Computed values

ordered Sc0.5Al0.5N (P3m1, no. 156), oxygen dopant on a nitrogen site (O_N) (next to 1 Al and 3 Sc), site fraction 1/18 by MACE-MPA-0 (machine-learned potential) => substitutional energy -3.04 eV
W3GeSi5 (Fmm2, no. 42), gallium dopant on a silicon site (Ga_Si) (next to 3 Ge, 2 Si and 5 W), site fraction 1/15 by PET-OMat-S (machine-learned potential) => substitutional energy 0.56 eV
B20 CoSi (P2_13, no. 198), gallium dopant on a silicon site (Ga_Si), site fraction 1/16 by PBEsol (remark: doubtful) => substitutional energy 0.91 eV
TiSnS2Te2 (P3m1, no. 156), antimony dopant on a tin site (Sb_Sn), site fraction 1/4 by optB88-vdW (remark: doubtful: it includes the strain energy of another functional's geometry) => substitutional energy 0.47 eV
Si4C3Ge (P-43m, no. 215), phosphorus dopant on a silicon site (P_Si), site fraction 1/32 by PBE (remark: doubtful) => substitutional energy 0.35 eV
MoSSe (P-6m2, no. 187), antimony dopant on a molybdenum site (Sb_Mo) (next to 6 S), site fraction 1/8 by r2SCAN+rVV10 (remark: doubtful: it includes the strain energy of another functional's geometry) => substitutional energy 4.88 eV
wurtzite GaAs, aluminum dopant on a gallium site (Al_Ga), site fraction 1/24 by PBE (remark: doubtful: it includes the strain energy of another functional's geometry) => substitutional energy -0.31 eV
B3N2P (P3m1), Ge substituting for P, 1 in 4 by LDA (remark: doubtful: it includes the strain energy of another functional's geometry) => substitutional energy 2.10 eV
Rh, gold at a substitutional site (Au_Rh), site fraction 1/27 by PBEsol => substitutional energy 0.76 eV
GaBP2 (R3m, no. 160), magnesium dopant on a gallium site (Mg_Ga), site fraction 1/7 by PET-OMat-S (machine-learned potential) => substitutional energy 0.81 eV
Y4As2S3 (P-6m2), Zr substituting for Y (6-fold site), 1 in 12 by LDA => substitutional energy 1.12 eV
ordered MoS0.25Te1.75 (P3m1, no. 156), antimony dopant on a molybdenum site (Sb_Mo) (site 2 of 4), site fraction 1/12 by LDA (remark: doubtful: it includes the strain energy of another functional's geometry) => substitutional energy 2.66 eV
Pt2CuAl2 (P3m1, no. 156), lithium dopant on a platinum site (Li_Pt) (next to 5 Al, 3 Cu and 3 Pt), site fraction 1/12 by MACE-MPA-0 (machine-learned potential) => substitutional energy 1.12 eV
C15 ZrZn2 (Fd-3m, no. 227), titanium dopant on a zirconium site (Ti_Zr), site fraction 1/8 by PET-OMat-S (machine-learned potential) => substitutional energy 0.30 eV
ordered TaW0.5Mo0.5C2 (C2, no. 5), sulfur dopant on a carbon site (S_C) (next to 2 Mo, 3 Ta and 1 W), site fraction 1/12 by r2SCAN => substitutional energy -1.11 eV
TaMoS4 (P-3m1, no. 164), antimony dopant on a sulfur site (Sb_S) (site 1 of 4), site fraction 1/24 by PET-OMAD-S (machine-learned potential) (remark: doubtful: it includes the strain energy of another functional's geometry) => substitutional energy 2.24 eV
LaYNb2O8 (C2, no. 5), hafnium dopant on a niobium site (Hf_Nb) (site 2 of 2), site fraction 1/4 by LDA (remark: doubtful: it includes the strain energy of another functional's geometry) => substitutional energy 1.02 eV
ordered MgSe0.4Te0.6 (C2/m, no. 12), indium dopant on a magnesium site (In_Mg) (site 3 of 3), site fraction 1/15 by SevenNet-0 (machine-learned potential) => substitutional energy 1.43 eV
TiTaAl6 (Cmmm), Sn substituting for Al (site 3 of 3), under +1.5% of biaxial strain in the (001) plane ({110} on the underlying tetragonal axes), 1 in 24 by r2SCAN (remark: doubtful: it includes the strain energy of another functional's geometry) => substitutional energy 1.09 eV
rutile RuO2, phosphorus dopant on an oxygen site (P_O), site fraction 1/16 by PBEsol => substitutional energy 3.43 eV
PbAl2O4 (Ama2, no. 40), silicon dopant on an aluminum site (Si_Al), site fraction 1/12 by SevenNet-0 (machine-learned potential) => substitutional energy 0.42 eV
In2GaAl3N6 (P31m, no. 157), germanium dopant on an indium site (Ge_In), site fraction 1/6 by PBEsol (remark: doubtful: it includes the strain energy of another functional's geometry) => substitutional energy 0.26 eV
alpha-Si3N4 (P31c, no. 159), oxygen dopant on a nitrogen site (O_N) (site 1 of 4), site fraction 1/16 by PBE+D3(BJ) (remark: doubtful: it includes the strain energy of another functional's geometry) => substitutional energy 0.92 eV
ordered SnS1.5Se0.5 (Imm2, no. 44), arsenic dopant on a sulfur site (As_S) (site 2 of 3), site fraction 1/12 by PBE (remark: doubtful: it includes the strain energy of another functional's geometry) => substitutional energy 1.57 eV